According to r2SCAN, Nb₂GeAs [P6₃/mmc] has a N(E) within ~0.2 eV of EF of 0.525 states/eV per atom.
At the r2SCAN level, zinc-blende FeN [F-43m] shows a N(E) within ~0.2 eV of EF of 0.579 states/eV per atom and a mean carrier speed at the Fermi energy of 4.020 10⁵ m/s.
According to r²SCAN+rVV10, In₂PSb [R3m] has a N(E) within ~0.2 eV of EF of 0.034 states/eV per atom.
According to LAK, PbCrO₄ [Cmmm] (+1% biaxial strain parallel to (001)) has a N(E) within ~0.2 eV of EF of 0.288 states/eV per atom, a spin polarization around the Fermi energy of 100 % and a largest single-site spin moment (m_max) of 2.286 Bohr magnetons.
At the r2SCAN level, a sheet of HfTiSe2Te2 shows a N(E) within ~0.2 eV of EF of 0.331 states/eV per atom.
According to PBE, MoNb₂TiN₄ [P3m1] ((112̄0) in-plane biaxial strain of +1%, no out-of-plane cell relaxation) has a N(E) within ~0.2 eV of EF of 0.393 states/eV per atom, a strain energy of 4.691 meV atom⁻¹ and an average in-plane stress (tensile positive) of 7.335 GPa.
According to PBEsol, Cu₂Au₃Pd₂Si₃ [P2/m] (-0.8% axial strain in the [010] direction) has a N(E) within ~0.2 eV of EF of 0.310 states/eV per atom, a strain energy of 0.233 meV atom⁻¹ and a stress along the uniaxial loading direction (positive for tension) of -0.624 GPa.
According to revPBE, Bi₂Na [Fd3̄m] (remark: doubtful) has a N(E) within ~0.2 eV of EF of 0.623 states/eV per atom.